DFT results

Compound  Symmetry  System  Method  Remark  Result  expt.
AlAuMn6C2  P4/mmm  -  PET-OMat-S (machine-learned potential)  -  lowest optical phonon at the zone centre (negative if imaginary) 98.11 cm⁻¹  -
CaCd2PSb  P3m1  -  DFT (PBEsol)  -  density 5.597 g/cm³; mean distance to the nearest neighbour 2.783 Å; lattice constant a 4.446 Å; lattice constant c 7.238 Å; mean distance from the Ca site to its 12 nearest neighbours 3.400 Å  -
rock-salt RbCl  Fm-3m  at 0.5 GPa  PBE0  -  calculated band gap 7.09 eV  RbCl (Fm-3m) at ambient pressure: band gap 8.3 eV
ordered BeTe0.25Se0.75  P-43m  -  DFT (r2SCAN)  -  lattice constant a 5.296 Å; density 4.477 g/cm³; mean distance to the nearest neighbour 2.280 Å  -
ordered Ta0.5Nb0.5Si0.75Ge0.25  Pm  under biaxial strain of -1.5% in the (001) plane  DFT (PBEsol)  -  lattice constant a 4.845 Å; lattice constant b 3.180 Å; lattice constant c 8.131 Å; density 9.340 g/cm³; mean distance to the nearest neighbour 2.656 Å; shortest distance from Ta to its first shell of neighbours 2.647 Å  -
Nb2WMoS8  Cm  -  GFN1-xTB (tight binding)  -  density of states within about 0.4 eV of the Fermi level 0.644 states/eV per atom  -
Rb  Im-3m  -  PBE+D3(BJ)  -  bulk modulus 3 GPa  bulk modulus 2.5 GPa (bcc)
NiPtIr2Ge4  Pm  -  PET-OMat-S (machine-learned potential)  without LO-TO splitting  top optical phonon 263 cm-1  -